an adlayer of RuCp on Ru(0001), 1.59 nm² cell / rev-vdW-DF2 / φ (coverage 4.4 nm⁻²): 3.60 eV / q_Bader per adsorbate (average, 4.4 nm⁻²): -0.04 e
hydrogenated amorphous silicon (a-Si:H) containing 10% hydrogen (H12Si108 supercell), one H2O molecule, most stable site in a single supercell, center 2.54 Å from the nearest unperturbed host atom, shortest guest–host distance d(H–H) = 1.83 Å, static / r²SCAN+rVV10 (remark: a learned potential made the glass; for the intact gas, which may also react with the glass) / 7th highest harmonic frequency of the guest (host atoms fixed): 290 cm^-1 / 8th highest harmonic frequency of the guest (host atoms fixed): 160 cm^-1 / 9th highest harmonic frequency of the guest (host atoms fixed): 140 cm^-1
gas-phase ion-pair formation e⁻ + HfCl4(thf) → HfCl3(thf)⁺ + Cl⁻ + e⁻, thf: tetrahydrofuran / ωB97M-V//ωB97X-D3(BJ) (remark: not checked against measurements) / minimum energy thermochemically required for the reaction at 0 K: 6.94 eV
hydroxylated wz-ZnO(0001) (5.6 μ-OH nm⁻²), C atom (in C5H7O2; bonded to 3 H and C; one of 2 alike) of reacted acetylacetone (enol) (split into C5H7O2 (on Zn) and H (on O)), adsorbate coverage of 0.92 per nm² / HSE06 ΔSCF on r²SCAN+rVV10 geometries (remark: the slab has an unscreened polarization field; the slab's own field lowers the top's lines by roughly 0.2 eV against the substrate's; other products may be lower) / C 1s core ionization energy (relative to the vacuum level of the surface with no adsorbate, calibrated using one experimental peak): 289.07 eV
a-InGaZnO4 (low density, 5.24 g/cc), O atom (bonded to 1 In, 1 Ga and 1 Zn; to 1 In, 1 Ga and 2 Zn without the defect; 2.91 Å from the defect) at an O vacancy holding one H (charge +1; as H on metal; the missing O was bonded to 2 Ga and 2 Zn; nearest metals Ga at 1.8 Å, Ga at 1.9 Å, Zn at 2.6 Å, Zn at 3.3 Å and Zn at 3.6 Å) / LAK on r²SCAN geometries (remark: such values missed their lab check; a learned potential made the glass) / C_Q(¹⁷O): 3.65 MHz
NiSi [Pnma], MnP-type cell with c > a > b, compressive load parallel to [100], lateral and shear stresses relaxed / r²SCAN / stored elastic energy at 12% strain in compression: 134.0 meV per atom / stored elastic energy at 12.5% strain in compression: 147.0 meV per atom / stored elastic energy at 12.8% strain in compression: 153.5 meV per atom / stored elastic energy at 13% strain in compression: 158.1 meV per atom / stored elastic energy at 14% strain in compression: 184.8 meV per atom
bare Cu(111), tetraisopropoxohafnium adsorbed on a full inhibitor layer of acetylacetone (enol) (bound by Hacac → C5H7O2* + ½ H2; 2.7 per nm²), 1.48 nm² cell / rev-vdW-DF2//r²SCAN+rVV10 (remark: not checked against measurements; the inhibitors move aside, over an unknown barrier) / ΔE_ads for the molecularly adsorbed state (negative = stable): -0.74 eV
OH-terminated α-cristobalite SiO2(101) bearing 4.9 single Si–OH groups per square nanometer, C atom (in C5H15N2Si; bonded to 3 H and N; one of 4 alike) of the adsorbed product of the step O-H* + SiMe2(NMe2)2 → O-SiMe(NMe2)2* + CH4, adsorbate coverage of 0.61 per nm² / PBEsol ΔSCF on r²SCAN+rVV10 geometries (remark: its lab check passed, but had no case like this; the product may have lower forms) / C 1s core ionization energy (relative to the vacuum level of the surface with no adsorbate, calibrated using one experimental peak): 291.05 eV
adlayer of cod on Al/Ir-terminated IrAl(110), 1.02 nm² cell, cod: 1,5-cyclooctadiene / rev-vdW-DF2 (remark: not checked against measurements; a forced packing, past saturation) / integral adsorption energy per adsorbate at 3.9 nm⁻² (negative if bound): -0.73 eV
the reaction NbCp(CO)4(g) + 2 SiH4(g) → NbSi2(s) + 5/3 CH3CCH(g) + 4 CO(g) + 19/6 H2(g) / ωB97M-V with measured sublimation enthalpies and rev-vdW-DF2's formation energy of the solid (remark: this method missed its lab check) / ΔH_rxn(298 K): 1.80 eV
a-Si3N4 with 4.3 NH2/nm² and 4.3 NH/nm², reaction N-H* + SiHCl3 → N-SiHCl2* + HCl, 1.16 nm² supercell, gas pressure 10 Pa / transition-state theory on rev-vdW-DF2//r²SCAN+rVV10 (remark: this method missed its lab check on sticking probabilities; includes a surface proton's move; its edge-sharing tetrahedra may be unusually reactive; one patch of a glass that a learned potential made; the slab has a lower form) / Arrhenius activation energy for reaction from the adsorbed state (250 °C): 0.44 eV / log10[k(250 °C)/s⁻¹] for the adsorbed precursor state reacting: 8.5
pristine Cu(111) compared to a-Ta2O5 with a surface OH density of 4.7 per nm², initial uptake of (cyclopentadienyl)trimethoxohafnium with no inhibitor, partial pressure of the precursor: 10 Pa / transition-state theory on rev-vdW-DF2//r²SCAN+rVV10 (no better than guessing on published processes) (remark: this method missed its lab check on sticking probabilities; first steps on ideal surfaces, not a film's selectivity; one patch of a glass that a learned potential made; the limits are for a further step that takes 1 s or no time; the slab has a lower form; this approach missed its lab check on selectivity) / lower bound on log10(r_uptake on Cu(111) / r_uptake on Ta2O5) at 150 °C: -7.9 / lower bound on log10(r_uptake on Cu(111) / r_uptake on Ta2O5) at 250 °C: -10.0 / lower bound on log10(r_uptake on Cu(111) / r_uptake on Ta2O5) at 350 °C: -11.2 / upper bound on log10 of the uptake-rate ratio, Cu(111) to Ta2O5, at 150 °C: -6.7 / upper bound on log10 of the uptake-rate ratio, Cu(111) to Ta2O5, at 250 °C: -7.0 / upper bound on log10 of the uptake-rate ratio, Cu(111) to Ta2O5, at 350 °C: -6.9
2×1-reconstructed Si(100) with each dimer atom terminated by one H, reaction Si-H* + InMe3 → Si-InMe2* + CH4 (ligand exchange on a hydrogen-ended surface), periodic surface cell, 1.18 nm² / r²SCAN+rVV10 / interatomic distance of the newly created In-Si bond in the reaction product: 2.59 Å
an isolated pair of neutral Si and V atoms, lowest electronic state found, relative to the separate atoms / scalar-relativistic MP2 (remark: not checked against measurements) / two-body interaction energy at 1.6 Å separation: 3.387 eV / two-body interaction energy at 1.8 Å separation: 0.412 eV / two-body interaction energy at 2 Å separation: -0.732 eV
Ti2AlN [P6_3/mmc], copper diffusion by exchange with a vacancy, substitutional on the Al site, paired with V_Al / optB86b-vdW on r²SCAN geometries (remark: not checked against measurements; activation energies built on it missed their lab check) / E_m in the (001) plane: 0.75 eV / highest transition-state energy among the impurity hops, referenced to the ground-state impurity–vacancy complex: 0.65 eV
gaseous AsH, name: arsenic monohydride / B2GP-PLYP-D3(BJ)//ωB97X-D3(BJ) / adiabatic IP: 9.49 eV
gas-phase reaction HfCpCl3 + HOSiH2OSiH2OH → Hf(OSiH2OSiH2OH)CpCl2 + HCl, second reactant: a molecular model of a pair of neighbouring silanols; surface modeled: silica / ωB97X-D3(BJ) / MBO(H–Cl) for the new bond in the second product: 0.99
gas-phase reaction SiCl3(NEt2) → SiCl3(NHEt) + C2H4 / ωB97M-V//PBE0-D3(BJ) (remark: not checked against measurements) / ΔH‡ (298 K), one step: 307.3 kJ mol⁻¹ / Δ‡G (one step, 298 K, 1 bar): 306 kJ mol⁻¹ / Δ‡G (one step, 500 K, 1 bar): 305 kJ mol⁻¹ / Δ‡G (one step, 700 K, 1 bar): 304 kJ mol⁻¹
thermal ALD of CuAl2 on Al-terminated θ-CuAl2(001) from [CuCl]3, then AlI3, then H2, doses: 10 Pa for 2 s then 100 Pa for 10 s then 100 Pa for 10 s, with 5 s purges / a mean-field microkinetic model on r²SCAN+rVV10//rev-vdW-DF2 (worse than guessing on published processes) (remark: this model missed its lab check; growth from the precursor alone may be false; saturation is unsure, as dense layers rebuild the surface; self-limited growth, off the film's composition) / net GPC (Al, 300 °C): 0.00 atoms/nm² / net GPC (Cu, 300 °C): 0.73 atoms/nm² / net GPC (Al, 400 °C): 0.00 atoms/nm² / net GPC (Cu, 400 °C): 4.7 atoms/nm²
bare (110) face of tungsten, reaction Hf(NMe2)4 → C8H23HfN4* + H* (by C-H scission; Hf(NMe2)4 = tetrakis(dimethylamido)hafnium) at a full inhibitor layer of 3-hexyne (bound by hexyne → C6H9* + ½ H2; 3.4 per nm²), 1.48 nm² supercell, gas pressure 10 Pa / transition-state theory on optB88-vdW//r²SCAN+rVV10 (remark: not checked against measurements; a product has no bond to the surface, and might desorb; an unconfirmed saddle; with estimated vibrations) / decadic logarithm of the reverse reaction rate constant, k in s⁻¹, at 250 °C: 4.4
Mg at the coincidence boundary between Mo (001) and TiN (001), solute coverage 1 atom per 0.79 nm², 8:9 coincidence cell, 45° rotation, TiN strained -0.7% and -0.7% / r²SCAN (remark: not checked against measurements; an idealized interface, with no sites tried inside the TiN) / surface segregation energy, substitutional solute in bulk Mo to the TiN fracture surface, negative if bound: 0.31 eV
gas-phase dissociative electron attachment e⁻ + SiMe(OSiH3) → Si(OSiH3)⁻ + CH3 / r²SCAN-D4//ωB97X-D3(BJ) (remark: not checked against measurements) / minimum energy thermochemically required for the reaction at 0 K: 1.97 eV
In-Ga-Zn oxide (amorphous, 1:3:2 metal atomic ratio), Ga atom (bonded to 5 O at 1.84 to 2.16 Å), quenched, defect-free, sample ID 4 / r²SCAN (remark: such values missed their lab check; a learned potential made the glass) / ⁷¹Ga quadrupole coupling C_Q (eQV_zz/h): 22.4 MHz / η (EFG): 0.46
V- and N-doped o-ZrO2 (Pca2₁), V on 12.5% of cation sites and N on 6.25% of anion sites, at zero stress, single quasirandom Zr28V4O60N4 supercell without domain walls, tensor axes: 1 long axis, 3 along P (P = 0 in fluorite) / r²SCAN+rVV10 (remark: the polar phase is strongly distorted; a more distorted form of the stress-free polar phase is lower) / clamped-ion piezoelectric constant e33: 0.52 C/m² / e33^int: -2.18 C/m² / clamped-ion elastic stiffness C33: 435 GPa